Calculated properties

Calculations on an O vacancy adjacent to a F-on-O substitution in monoclinic HfO₂ (on O bonded to 3 Hf at 2.08 Å on average and O bonded to 3 Hf at 2.08 Å on average, magnetization 0 μB per cell at charge +3 and 1 μB per cell at charge +2) with r2SCAN meta-GGA (remark: the pair isn't bound at some charges; such energies were too low in their lab check) yield a vertical emission energy for radiative capture of an electron by the defect in charge state +3 of 0.66 eV and a vertical defect-to-conduction-band transition energy, initial charge +2 of 3.12 eV.